Simulation summary

Sc₃PSe₂ [Immm, No. 71]; r²SCAN; E_f: -1.85 eV atom⁻¹
Ti₃CTe₃ [P2₁/m, No. 11]; r2SCAN+rVV10; plasma energy ħω_p: 2.12 eV; rms electron group velocity at EF: 3.14 ×10⁵ m/s; product of electrical resistivity ρ and carrier mean free path λ: 37.5 ×10⁻¹⁶ Ω m²; lowest plasma frequency ωp: 0.56 eV; largest intraband plasma frequency: 3.50 eV; ρλ along the most favorable axis: 14.3 ×10⁻¹⁶ Ω m²
NbVRhPt [Pmmm, No. 47]; r²SCAN (remark: metallic, and in good metals electrons carry most of the heat); B/G: 2.00; vl: 5.54 km/s; vt: 3.04 km/s; average sound velocity: 3.39 km/s; Debye temperature θD: 409 K; κL,min: 1.1 W/mK
Ta₂V₃P₂ [C2/m, No. 12]; r²SCAN; ħω_p (intraband, unscreened): 3.36 eV; smallest eigenvalue of the unscreened plasma frequency tensor: 3.18 eV; lowest bulk plasmon energy: 21.76 eV; −Re(ε)/Im(ε) at a wavelength of 633 nm: 0.01; solar absorptance of an opaque sample: 41 %; VLT (10 nm film): 21 %
BaFe3(PO4)3 [Imma]; r2SCAN+U; stiffness matrix element C11: 210 GPa; stiffness matrix element C12: 83.2 GPa; stiffness matrix element C13: 68.5 GPa; stiffness matrix element C22: 177 GPa; stiffness matrix element C23: 63.6 GPa; stiffness matrix element C33: 215 GPa
RbNa₂NpCl₆ [R3, No. 146]; HSE; calculated electronic band gap: 3.85 eV
Sc2Pd2Sn [P4/mbm]; r²SCAN; cell volume per atom: 18.9 Å3/atom
C₁₀H₁₀Cl₂N₆O₂Zn [P2₁/m, No. 11]; r2SCAN+rVV10; nearest-neighbour N–H distance: 1.01 Å; nearest-neighbour C–H distance: 1.08 Å; nearest-neighbour C–O distance: 1.24 Å; nearest-neighbour C–N distance: 1.33 Å; nearest-neighbour Zn–N distance: 2.06 Å; nearest-neighbour Zn–Cl distance: 2.20 Å
RbTl₂TmI₆ [R3, No. 146]; r2SCAN+rVV10; effective mass of electrons: 2.60 m_0
RaPd(SeO3)2 [C2/c]; r²SCAN; occupation n_4d per Pd atom: 8.6; centre of gravity of the occupied Pd 4d states with respect to the top of the valence band: -1.71 eV; occupation n_4p per Se atom: 2.1; centre of gravity of the occupied Se 4p states with respect to the top of the valence band: -5.63 eV; occupation n_2p per O atom: 4.9; centre of gravity of the occupied O 2p states with respect to the top of the valence band: -3.63 eV
Ba4CaPa3O12 [Im-3m]; r²SCAN; saturation magnetization: 0.011 T; P(EF): 33 %
SmCoSb₂ [P4/nmm, No. 129]; r²SCAN; total magnetic moment without the 4f contribution: 0.00 μB per formula unit